DFT results

Task: estimate the r2SCAN+rVV10 result for single Mn atom on suspended single-layer 1T-PtS2 with one V_S in the top face (remark: this method missed its lab check; a lower state that displaces an atom of the sheet isn't counted).
Answer: E_ads at the most favorable site, referenced to the isolated atom, positive for binding 4.04 eV, relative energy of the deepest site (zero: Mn atom in its bulk) -0.58 eV and ΔE_min (ref. adatom on pristine sheet) -1.16 eV

Task: estimate the harmonic transition-state theory on RPBE//rev-vdW-DF2 result for SiClF3* → SiClF2* + F* on the Si-terminated NbSi2(10-12) surface (remark: the reactant is unbound in this method, so this means little).
Answer: log10 of the rate constant of the forward reaction in s⁻¹ at 200 °C 2.4, log10 of the rate constant of the forward reaction in s⁻¹ at 300 °C 4.1 and log10 of the rate constant of the forward reaction in s⁻¹ at 400 °C 5.2

Q: What does r2SCAN+rVV10 give for a free-standing (10-10) film of 6 cation layers cut from wurtzite (P63mc) AlN (2×1 cell, with 2 HF taken up on each face per 31 Å² cell) (remark: not checked against measurements)?
A: The effective coordination number in cation layer 1 from the surface, averaged over both faces is 3.9, the effective coordination number in cation layer 2 from the surface, averaged over both faces is 4.0 and the effective coordination number in cation layer 3 from the surface, averaged over both faces is 4.0.

Q: What does PBE0-D3(BJ)//ωB97X-D3(BJ) give for the gas-phase silylation NbF5 + Si2H6 → Nb(SiH3)F4 + SiH3F (remark: not checked against measurements; part of the path wasn't followed, so the barrier may be higher)?
A: The activation enthalpy ΔH‡ at 298 K relative to separated reactants (singlet pathway) is 89.2 kJ mol⁻¹.